{"formula": "complex of GaHF2 with AlH2F formed when GaF3 and AlH3 exchange ligands in the gas phase", "case": "calculated as a singlet", "xc": "ωB97X-D3(BJ)", "scissile Ga–F bond distance [Å]": 3.67, "Mayer bond order (MBO) of the Ga–F bond cleaved during the reaction": 0.00, "scissile Al–H bond distance [Å]": 3.81, "Mayer bond order (MBO) of the Al–H bond cleaved during the reaction": 0.00, "r_Ga–H (bond formed during the reaction) [Å]": 1.54, "Ga-H MBO (bond formed on reaction)": 0.97}
{"formula": "Nb on Zr's site in free-standing monolayer ZrNCl (β)", "xc": "r2SCAN+rVV10", "stable charge state at midgap Fermi level [e]": 1}
{"formula": "gaseous InCl(NEt2)⁻", "case": "anion of: chloro(diethylamido)indium", "xc": "ωB97M-V//ωB97X-D3(BJ)", "lowest-energy spin multiplicity": 1}
{"formula": "In-Ga-Zn oxide (amorphous, 1:2:1 metal atomic ratio)", "case": "Zn atom (bonded to 5 O; to 4 O without the defect; 3.97 Å from the defect) at an O vacancy holding one H (charge -1; as H on metal; the missing O was bonded to 3 Ga; nearest metals Ga at 1.4 Å, Zn at 2.0 Å, Ga at 2.3 Å, Zn at 3.0 Å and Ga at 3.2 Å)", "xc": "LAK on r2SCAN geometries", "remark": "such values missed their lab check; a learned potential made the glass; metals trap two of the electrons, and in HSE06 such forms are almost never as stable as charge +1; the sign means little, as η is near 1", "⁶⁷Zn quadrupole coupling constant (C_Q) [MHz]": 32.8}
{"formula": "N2 dissociation (N2* → 2 N*) on Ir(111) with 3.9 preadsorbed NH per nm²", "case": "slab area 1.03 × 10⁻¹⁴ cm² per cell", "xc": "rev-vdW-DF2", "remark": "not checked against measurements; the layer rearranges into a lower form than its reference; the search may have missed a lower arrangement of the layer", "ΔEr (each adsorbed species calculated separately) [eV]": 0.42}
{"formula": "Si-doped t-HfO2 (P42/nmc, 3.12% Si on cation sites)", "case": "relaxed lattice parameters and positions (zero stress), one Hf31SiO64 SQS, no configurational averaging", "xc": "HSE06 on r2SCAN+rVV10 geometries", "remark": "the same calculation in r2SCAN+rVV10 missed its lab check", "relative energy with respect to the ferroelectric Pca2_1 phase [meV per formula unit]": 25.5}
{"formula": "zincblende GaP", "case": "H_P, neutral, H relaxed off-center, resembling a vacancy-interstitial pair", "xc": "HSE06 hybrid DFT", "H–Ga distance for the 2 nearest Ga atoms among the neighbors of H and of its initial site [Å]": 1.85, "H–Ga stretching force constant for the 2 nearest Ga atoms among the neighbors of H and of its initial site [eV/Å²]": 0.0, "H–Ga distance (3rd to 4th nearest Ga among the neighbors of H and of its initial site) [Å]": 3.04, "longitudinal spring constant between hydrogen and its 3rd through 4th nearest gallium atoms among the neighbors of its relaxed and initial positions [eV/Å²]": 0.2}
{"formula": "H2S adsorbate on a bare α-Al2O3(1-102) slab", "case": "intact molecule, surface coverage 0.82 nm^-2", "xc": "rev-vdW-DF2//r2SCAN+rVV10", "remark": "not checked against measurements; at best metastable, as a reacted form is lower in r2SCAN+rVV10", "adsorption energy, negative when adsorption is favourable [eV]": -0.76}
{"formula": "aqueous cleavage of the Si-O bond of Si(CH3)3-OSiH3 (a cluster model of a low-k organosilicate) by water (helped by F⁻)", "case": "reactants plus 3 explicit H2O, etchant conc. 1 M, direct non-adduct route", "xc": "LC-ωPBE-D3(BJ)/SMD//B3LYP-D4", "remark": "this method missed its lab check", "activation free energy at 25 °C (largest rise from the reactants or any earlier minimum) [kJ/mol]": 119.4, "per-bond log10 TST rate (rate in s⁻¹) for 1 M etchant at T = 25 °C": -8.1}
{"formula": "two-atom system of uncharged Ni and Hg in free space", "case": "lowest state found, impact parameter b = 0, vs. Ecm", "xc": "scalar-relativistic LDA", "remark": "not checked against measurements", "minimum interatomic separation R_min in a collision at 1000 eV [Å]": 0.660, "minimum interatomic separation R_min in a collision at 3000 eV [Å]": 0.4852}
{"formula": "the gas-phase dissociative ionization e⁻ + InH3(AsH3) → InH2(AsH3) + H⁺ + 2 e⁻", "xc": "B2GP-PLYP-D3(BJ)//ωB97X-D3(BJ)", "remark": "not checked against measurements", "thermodynamic energy threshold E_thr at 0 K [eV]": 16.59}
{"formula": "amorphous InGaZnO4", "case": "In atom (with a share of the trapped electrons; neighbours O at 2.15, 2.18, 2.25 and 2.29 Å; nearest metal In at 2.82 Å; 4.57 Å from the defect) at interstitial H (charge -1; as a hydroxyl; nearest metals In at 2.5 Å, In at 2.5 Å, In at 2.6 Å, Zn at 2.9 Å and Ga at 3.1 Å)", "xc": "r2SCAN meta-GGA", "remark": "such values missed their lab check, which had only other elements; a learned potential made the glass; metals trap two of the electrons, and in HSE06 such forms are almost never as stable as charge +1; includes a lasting rearrangement of the glass", "¹¹⁵In C_Q [MHz]": -178, "electric field gradient asymmetry parameter": 0.34}
{"formula": "O vacancy with added N near the amorphous SiO2/amorphous InGaZnO4 interface", "case": "2.2 Å deep in a-InGaZnO4, measured from interface 1", "xc": "r2SCAN meta-GGA", "remark": "one site in one model; includes a wider rearrangement of the stack; not checked against measurements", "binding energy of N relative to a free N atom (positive if bound), charge state +1 before and after binding [eV]": 3.35}
{"formula": "SiO2 on (110) silicon", "case": "Si dangling bond (backed by three Si, a centre of the Pb family) with added F near the interface, at a depth of 0.8 Å in the Si from interface 2", "xc": "HISS", "remark": "one site in one model; shallow levels aren't counted; a lower structure may be missing", "stable charge q for EV ≤ EF ≤ EC of Si [e]": 0.00}
{"formula": "anosovite-type Ta3N5", "case": "S_N, 8f site, 3-fold Ta coordination, ⟨d⟩ = 2.01 Å", "xc": "DD-RSH-CAM", "remark": "a further charge may be stable; this method missed its lab check", "upper limit of the stable charge-state range [e]": 1, "lowest value of q among the stable charge states [e]": 0.00}
{"formula": "lone Cu adatom on the bare (001) facet of tetragonal W2N (isotypic with β-Mo2N)", "case": "non-reacted adsorption configuration", "xc": "DFT (PBEsol)", "remark": "the same calculation in r2SCAN+rVV10 missed its lab check; the surface is metastable, as it has a lower form", "single-atom adsorption strength relative to the gas-phase atom (higher = more strongly bound) [eV]": 3.91}
{"formula": "gaseous Si(O)HMe", "case": "name: hydrido(methyl)oxosilicon", "xc": "ωB97M-V//ωB97X-D3(BJ)", "remark": "not checked against measurements", "IE_v [eV]": 10.25, "adiabatic electron affinity EA_ad [eV]": 0.44, "vertical detachment energy of the anion [eV]": 1.32}
{"formula": "Hf0.5Zr0.5O2:(Y,Ta) in the polar Pca2₁ phase, on 3.12% and 3.12% of cation sites respectively", "case": "stress-free, single Hf15Zr15YTaO64 special quasirandom structure, lowest-barrier path found without constraints for polarization reversal in 32 formula units", "xc": "r2SCAN+rVV10", "volume per cation site (TS) [Å3]": 33.55, "calculated VBM–CBM gap (at the transition state) [eV]": 4.42}
{"formula": "gaseous Ge(O)Me", "case": "name: methyloxogermanium", "xc": "ωB97M-V without VV10//ωB97X-D3(BJ)", "electric dipole moment [D]": 4.25}
{"formula": "the reaction RhCl3* + H* → RhCl2* + HCl* on Si-terminated MnP-type RhSi(011) (axes b < a < c)", "xc": "RPBE//rev-vdW-DF2", "remark": "this method puts whole depositions too far uphill", "ΔEr (each adsorbed species calculated separately) [eV]": 0.52}
{"formula": "transition state of the gas-phase ligand exchange Ir(hfac)(CO)2 + AlH3 → IrH(CO)2 + AlH2(hfac)", "case": "singlet path, step 1 of 2; hfac: hexafluoroacetylacetonate", "xc": "ωB97X-D3(BJ)", "imaginary frequency ν‡ (absolute value) [cm⁻¹]": 121, "Ir–Al bond length (additional bond between the reactants) [Å]": 2.93, "Mayer bond order of the extra iridium–aluminum bond connecting the two reactant fragments": 0.22, "Hirshfeld fragment charge (first reactant) [e]": 0.21}
{"formula": "Ge(100)-(2×1) with coadsorbed OH and H (one pair per dimer, all OH along one edge of the dimer row)", "case": "band of the torsion of CH3 bonded to N (mixed with the skeletal bend at Hf bonded to three N and O; 2 modes per cell) at the reacting site after the step O-H* + Hf(NMe2)4 → O-Hf(NMe2)3* + HNMe2, computational cell 1.3 nm² in area", "xc": "r2SCAN+rVV10", "remark": "not checked against measurements; this method's intensities are noisy on Si and Ge, and weak ones by twofold or more; the product may have lower forms", "IR intensity per cell with the field normal to the surface [km/mol]": 2.5}
{"formula": "rutile modification of TiO2", "case": "film orientation: (101), strain: 25% of the misfit to MoO2, space group: P1", "xc": "r2SCAN+rVV10", "remark": "not checked against measurements; its symmetry isn't settled", "O contribution to the valence band maximum": 0.96, "Ti-projected weight of the conduction band edge": 0.96}
{"formula": "C54 TiSi2", "sg": "Fddd", "case": "In on Ti's site next to a vacancy of Ti, in the lowest form on its migration path", "xc": "r2SCAN meta-GGA", "remark": "a rival form or path lies close; not checked against measurements", "lowest eigenvalue of the elastic dipole tensor (positive for lattice expansion) [eV]": 0.6, "intermediate principal elastic dipole component (sign convention: positive = expansive) [eV]": 9.2, "largest eigenvalue of the defect force-dipole tensor (positive when the defect expands the lattice) [eV]": 11.7}